Calculated properties

HSE06 on r2SCAN geometries run on amorphous InGaZnO4 of low density (5.53 g/cm³), O atom (neighbours Ga at 1.86 Å (which has 4 O), Zn at 2.01 Å (3 O), Zn at 2.04 Å (4 O), In at 2.56 Å (6 O); 2.45 Å from the defect) at an O vacancy (charge +2; the missing O was bonded to 2 Ga and 2 Zn; nearest metals Zn at 2.1 Å, Ga at 2.3 Å, Ga at 2.4 Å, Zn at 2.4 Å and Ga at 2.9 Å) (remark: such values missed their lab check; a learned potential made the glass) finished: nuclear quadrupole coupling constant C_Q of ¹⁷O = 4.88 MHz, asymmetry parameter η of the electric field gradient tensor = 0.46